First-principles data

| Crystal | Space group | System | Method | Result |
|---|---|---|---|---|
| NbNO(110) | I4<sub>1</sub>md, no. 109 | 8.4 Å thick | HSE06@PBE | ionization potential (IP) 7.02 eV |
| Cu<sub>5</sub>PtNi<sub>2</sub>Co<sub>4</sub> | Pmm2, no. 25 | - | PBE | electronic density of states near the Fermi level (within about 0.4 eV) 0.999 states/eV per atom; degree of spin polarisation around E<sub>F</sub> -58.88 %; maximum site-projected spin moment 1.780 Bohr magnetons; ΔH<sub>mix</sub> relative to Co<sub>4</sub>Ni<sub>3</sub>Cu<sub>5</sub> (Pmm2) and Co<sub>4</sub>Pt<sub>3</sub>Cu<sub>5</sub> (Pmm2) -2.755 meV per atom |